Calculated properties

r²SCAN gives the yttrium–lanthanum complex (Y_Al–La_Al) in α-aluminium oxide [R-3c] (ground-state configuration in each charge state) (remark: not checked against measurements) a lowest principal value of the elastic dipole (positive if it expands the crystal) (charge 0) of 29.5 eV, a middle principal value of the elastic dipole (positive if it expands the crystal) (charge 0) of 57.8 eV and a highest principal value of the elastic dipole (positive if it expands the crystal) (charge 0) of 60.9 eV.

PBEsol on HSE06 geometries predicts that P on Si's site with added H (charge 0; 1.9 Å into the Si0.75Ge0.25 from the Si0.75Ge0.25/SiO2 interface at the channel's upper face; nearest its centre are P at 1.3 Å, H at 1.3 Å and Si at 1.5 Å) in a stack of HfO2/SiO2 on s-Si0.75Ge0.25(001) (pseudomorphic to Si) (remark: atoms' shifts narrowly missed their lab check; one small model of the interface; the alloy is an ordered stand-in) has an initial-state Si 2p binding-energy shift caused by the defect (one atom 3.4 Å from the defect's centre) of -0.13 eV, an initial-state Si 2p binding-energy shift caused by the defect (one atom 3.5 Å from the defect's centre) of 0.03 eV, an initial-state O 1s binding-energy shift caused by the defect (one atom 3.7 Å from the defect's centre) of 0.04 eV, an initial-state Ge 2p binding-energy shift caused by the defect (one atom 3.8 Å from the defect's centre) of -0.45 eV, an initial-state O 1s binding-energy shift caused by the defect (one atom 3.8 Å from the defect's centre) of -0.10 eV and an initial-state Ge 2p binding-energy shift caused by the defect (one atom 4.1 Å from the defect's centre) of -0.04 eV.

r²SCAN+rVV10 predicts that a Mo vacancy near the interface of amorphous SiO2 on monolayer MoS2 (3.1 Å into the monolayer MoS2 from interface 1, at a site bonded to 6 S) (remark: one site in one model; shallow levels aren't counted; includes a wider rearrangement of the stack; the carrier is trapped on other atoms nearby; a broken-symmetry spin state) has a stable charge with the Fermi level at the VBM of monolayer MoS2 of 0.00 e and a stable charge with the Fermi level at the CBM of monolayer MoS2 of -2 e.

r²SCAN predicts that zirconium interstitial migration in zircon-type hafnium orthosilicate (path: the lowest for long-range travel along one line, charge +4) (remark: not checked against measurements) has a migration barrier of 1.23 eV.

r²SCAN on HSE06 geometries gives Ru on Al's site in wurtzite AlN [P63mc] (charge -1, spin 1, about C3v symmetry) (remark: the ground state is unsure) a net spin on all the Al atoms of 0.15 electrons, a net spin on all the N atoms of 0.42 electrons and a net spin on all the Ru atoms of 1.43 electrons.

rev-vdW-DF2 gives the reaction AlH(CH3)2* → AlH(CH3)* + CH3* on Al/Ni-terminated NiAl(110) precovered with 7.5 CH3 per nm² (0.94 nm² cell) (remark: this method missed its lab check on clean surfaces' barriers; the layer rearranges into a lower form than its reference; an adsorbed state may be short-lived; the barrier may be far too high, as the path may not begin at the reactant's lowest pose; counts from the reactant's rearranged layer; the top may be too high, as its layer is in a higher form than the reactant's) an activation barrier from the adsorbed reactant of 0.67 eV.

r²SCAN gives a Ga atom (bonded to 4 O; to 5 O without the defect; 3.70 Å from the defect) at an O vacancy (charge 0; the missing O was bonded to 1 In and 2 Ga; nearest metals Ga at 1.3 Å, Ga at 1.4 Å, In at 2.6 Å, Ga at 3.3 Å and In at 3.7 Å) in a-In-Ga-O (cation ratio In:Ga = 1:5) (remark: not checked against measurements; a learned potential made the glass; with the core hole its sign may differ) an initial-state Ga 1s binding-energy shift (relative to its element's mean in the defect-free film) of -0.07 eV and an initial-state Ga 1s binding-energy shift (relative to the same atom without the defect) of -0.08 eV.

PBEsol ΔSCF on r²SCAN+rVV10 geometries gives a surface Ta atom (bonded to 5 N, and to Cl of the adsorbate; 0.7 Å below the adsorbate-free surface's top heavy atom; one of 2 alike) beside intact adsorbed TiCl4 on bare cubic TaN(100), distorted (coverage 0.65 per nm²) (remark: its lab check passed, but had no case like this; the thin slab distorts; the surface is metastable, as it has a lower form; the slab is probably too thin, so it may be 0.4 eV off; its calibration, in a metal, may not carry over) a core-level Ta 4f7/2 binding energy (from the Fermi level, calibrated to one measured line) of 23.92 eV.

rev-vdW-DF2 predicts that an ordered monolayer of the amine C8H19N (R-NH2 → RNH2*, R = octyl) on bare tetragonal SrTiO3(001), SrO-ended (molecules packed at 3.3 per nm², 1 to a cell) (remark: this kind of calculation missed its lab check; such changes were mostly too negative) has a change in work function on coating (the step in the vacuum level, with no band bending) of 0.21 eV.

HSE06+D3(BJ)//r²SCAN+rVV10 gives the Al_n cluster (n = 2) adsorbed on a 1T-phase SnS2 monolayer (most stable cluster geometry obtained, surface reaction not included) (remark: the same calculation in r2SCAN+rVV10 missed its lab check; the intact adatom is only metastable; rests on an intact structure that is metastable against reacting with the surface; the program warned about an electronic state) a binding energy per atom against isolated adatoms (positive if bound) of 0.14 eV and an energy to detach one atom as an isolated adatom of 0.28 eV.

r²SCAN+rVV10 predicts that the band of the Si-O stretch of OH bonded to Si (mixed with the motion of the slab's own bonds; bend of OH bonded to Si; the higher in wavenumber of 2 such; 2 modes per cell) at the reacting site after the step O-SiH2I* + H2O → O-SiH2(OH)* + HI (earlier: SiH2I2 binds at O-H and loses I as HI) on α-cristobalite SiO2(101) surface with 4.9 single silanol groups per nm² (slab model with a cell area of 1.6 nm²) (remark: such values missed their lab check in r2SCAN+rVV10; the product may have lower forms) has a harmonic wavenumber of the band's lowest mode of 951 cm-1, a harmonic wavenumber of the band's highest mode of 960 cm-1, a harmonic wavenumber (as seen by a field normal to the surface) of 951 cm-1 and a harmonic wavenumber (as seen by a field parallel to the surface) of 957 cm-1.

HSE06 ΔSCF on r²SCAN+rVV10 geometries gives a surface Ta atom (bonded to 5 O, and to N of the adsorbate; 3.7 Å below the adsorbate-free surface's top heavy atom) beside intact adsorbed pyridine on amorphous Ta2O5 with 4.7 OH per nm² (coverage 0.79 per nm²) (remark: its lab check passed, but had no case like this; one small patch, and a learned potential made the glass; the surface is metastable, as it has a lower form; less sure for a transition metal in a compound) a core-level Ta 4f7/2 binding-energy shift (relative to the substrate's own line) of -0.31 eV.

B2GP-PLYP-D3(BJ)//ωB97X-D3(BJ) gives the gas-phase ion-pair formation e⁻ + Cu(nacnac)(NCMe) → Cu(NCMe)⁻ (as loosely held pieces) + nacnac⁺ (rearranged) + e⁻ (NCMe: acetonitrile, nacnac: N,N'-dimethyl-2,4-pentanediiminato) (remark: not checked against measurements) a thermochemical threshold energy at 0 K of 7.63 eV.

r²SCAN+rVV10 predicts that a short-circuited capacitor of tetragonal P4mm PbTiO3(001) with Ru-terminated RuAl(001) electrodes (thickness 16 cation planes, TiO2 at the lower interface and PbO at the upper, CsCl-type RuAl electrodes at the film's in-plane lattice constant, abrupt interfaces, one domain, P↓ pointing away from the top interface) (remark: not checked against measurements) has a mean out-of-plane polar cation-anion offset in the bulk of 0.41 Å.

RPBE on rescaled r²SCAN geometries gives an isolated [100] nanowire with a diameter of 1.52 nm, made of ScAl [Pm-3m] (Al16Sc16 per period, 32 atoms in total) a largest atomic magnetic moment of 0.15 μB, a lowest atomic magnetic moment (negative if opposed to the largest) of 0.00 μB and a net sum of the atomic magnetic moments (per 32-atom cell) of 0.62 μB.

r²SCAN+rVV10 gives the reaction CCTBA → CO* + C11H10Co2O5* (dissociative adsorption) on clean Ir(111) (1.02 nm² simulation cell) (remark: the saddle may be that of another motion) a zero-point correction to the activation barrier (from the adsorbed state) of -0.03 eV and a zero-point correction to the transition-state energy (relative to the separated reactants) of -0.04 eV.